Li2HfTiRhIrGeSi (R3m) by HSE => theoretical band gap Eg 2.0 eV
molybdenum trioxide-II (P2_1/m), (001) face by r²SCAN+rVV10 => specific surface energy 0.2 J m-2
Si4BC4P (R3m) by r²SCAN => E_form -0.3 eV atom⁻¹
Cs2WO3(TeO3) (P21/m) by HSE => magnetic moment 0.0 μB per atom
Li2PtIn (P4/nmm) by r²SCAN => E_form -0.6 eV atom⁻¹
RbBaSnNbO6 (P6_3mc) by DD-r²SCANH with spin-orbit coupling => energy by which the lowest direct gap exceeds the band gap with the DD-r2SCANH functional 0.00 eV
vanadium diboride (I4_1/amd) by r²SCAN => magnetic moment 0.0 μB per atom
GeAsSe (Pnna), carriers: electrons by HSE06 with spin-orbit coupling where it matters, over all directions => electron effective mass 0.50 m₀
NaCl-type calcium telluride by r²SCAN+rVV10 => E_form -1.9 eV atom⁻¹; vs experiment: formation enthalpy -263.6 kJ/mol (B1, 298.15 K)
Sb2TeSe2 (Pnma), temperature: 600, bands: hse06, carriers: electrons, doping: 19 by perturbation theory (r²SCAN) => optical dielectric constant (AMSET input) 16.0
La4Ta4W5O27 (P-3c1) by r²SCAN => E_form -2.9 eV atom⁻¹
CrN2 (P63/mmc), (20-21) surface, no spin by r²SCAN => specific surface energy 2.9 J m-2
SrOs3PtSb12 (R-3), temperature: 300 by GGA-PBEsol => lattice thermal conductivity along the most conductive direction at room temperature from the Boltzmann transport equation with PBEsol 5.01 W/(m·K), average lattice thermal conductivity of the isotopically pure crystal at room temperature (BTE, PBEsol) 4.63 W/(m·K), 4ph share of the total scattering rate of heat-carrying phonons in a PBEsol phonon BTE calculation at room temperature 12.6 %, phonon mean free path at 50% cumulative lattice thermal conductivity at room temperature (BTE, PBEsol) 74.8 nm, κL along a at room temperature (PBEsol, phonon BTE) 4.39 W/(m·K), κL along b at room temperature (BTE, PBEsol) 4.39 W/(m·K)
zinc-blende gallium phosphide (F-43m) by a model fitted to full electron-phonon transport (PBEsol, on bands fitted to HSE06's, with spin-orbit coupling) => peak directionally averaged thermoelectric power factor for holes, predicted by a model fit to full matrix elements 25 μW/(cm K²)
Cs3YBiSb (Pccm) by r²SCAN => magnetic moment 0.0 μB per atom
FeCo4Ni3 (R-3m) by phonons alone in PBEsol, with the spins held in order, at 300 K => phonon contribution to the electrical resistivity at room temperature 2.34 μΩ-cm, electron mean free path due to electron-phonon scattering at room temperature 62.6 nm